Computed values

tetragonal Sc5Pt4Zn (space group P4/mmm), Au_Pt center (next to 5 Pt, 8 Sc and 1 Zn), 1 in every 16 substituted | rMS-RPBEl | density of states within about 0.4 eV of the Fermi energy 0.577 states/eV per atom
La3YN4 (space group Pm-3m) | r2SCAN | ρ_calc 6.569 g/cm3 | nearest-neighbor distance averaged over all atoms 2.608 Å | cell parameter a 5.217 Å | average distance d_avg from La to the 6 nearest atoms 2.608 Å | average distance d_avg from Y to the 6 nearest atoms 2.608 Å
orthorhombic TiNbRu3Al (space group Amm2) | rMS-RPBEl (remark: doubtful: it includes the strain energy of another functional's geometry) | ΔEf -0.70 eV/atom
Ca4Ru4B3C (space group I4mm) | PET-MAD-S 1.6 (machine-learned potential) | G_Hill 36.43 GPa | Hill-averaged Young's modulus 84.79 GPa | maximum zone-centre vibrational frequency of the computational cell 627.5 cm⁻¹ | ΔE_mix vs. P4/nmm CaRuB and P4/nmm CaRuC -11.16 meV atom⁻¹ | νH 0.164
hexagonal ruthenium monoboride (RuB) (space group P-6m2), Bi_Ru center, 1 in every 18 substituted | PBEsol | density of states within about 0.4 eV of the Fermi energy 0.335 states/eV per atom
ScSb (space group P63/mmc), (11-20) surface, 10.2 Å film | mBEEF | workfunction 4.41 eV
monoclinic TaSn4S5Se5 (space group Cm) | LDA | density of states within about 0.4 eV of the Fermi energy 0.150 states/eV per atom
orthorhombic Ba2Sr2SeTe3 (space group Cmmm) | HLE17 | reciprocal of the direction-averaged inverse hole effective mass 0.628 m_0
monoclinic GaAl3N4 (space group Cc), As_N center (site 4 of 4), 1 in every 16 substituted | MACE-MPA-0 (machine-learned potential) | substitution energy 4.78 eV
triclinic FePdNi3 (space group P-1) | PBEsol | ΔEf -0.02 eV/atom
cubic Ta3Mo (space group Fm-3m), V_Ta× center (next to 8 Ta), 32-atom simulation cell, Ta-rich chemical potentials | r2SCAN | formation energy 2.61 eV
triclinic Hf8C3N3 (space group P-1), V_C× center (site 1 of 2), calculated in a cell of 28 atoms | r²SCAN+SOC | density of states within about 0.4 eV of the Fermi energy 0.436 states/eV per atom
monoclinic PdPtPTe3 (space group C2/m) | MACE-MPA-0 (machine-learned potential) | volume per atom 24.4 A^3/atom
Mg2MnSe3 (space group Imm2), (100) surface, 4.2 Å film | PBEsol (remark: not the ground state) | CBM depth below vacuum 4.03 eV
PdFeOTe (space group P4/nmm) | PBEsol | magnetization M 0.78 μ_B/atom
CaMg4Ge3 (space group P4/mmm) | rev-vdW-DF2 | density of states within about 0.4 eV of the Fermi energy 0.188 states/eV per atom
Zr6CuTe2 (space group P-62m), (10-10) surface, 6.6 Å film | HSE06 | theoretical energy band gap 0.00 eV
monoclinic Sc2Bi2Se4TeS (space group C2/m) | LDA (remark: doubtful: it includes the strain energy of another functional's geometry) | ΔEf -0.92 eV/atom
MgLa2Pt2Al3 (space group Cm), (010) surface, 8.7 Å film | r2SCAN | workfunction 3.77 eV
hexagonal CrPd3Cu3 (space group P63/m) | PET-OMat-S (machine-learned potential) (remark: not the ground state) | wavenumber of the lowest-lying optical phonon at the Brillouin zone centre (negative if imaginary) 75.87 cm⁻¹
monoclinic Na2Sb2SeS3 (space group Pm) | LAK (remark: doubtful: it includes the strain energy of another functional's geometry) | ΔEf -0.74 eV/atom
(110)-oriented tetragonal HfTiNbSn surface (space group P4mm), film thickness 9.9 Å | r2SCAN | workfunction 4.40 eV
orthorhombic Sn3Si2 (space group Imm2) | r2SCAN | ΔEf 0.13 eV/atom
(101)-oriented tetragonal scheelite bismuth orthovanadate surface, film thickness 4.7 Å | r²SCAN+D3(BJ)-ATM | surface energy 0.43 J/m2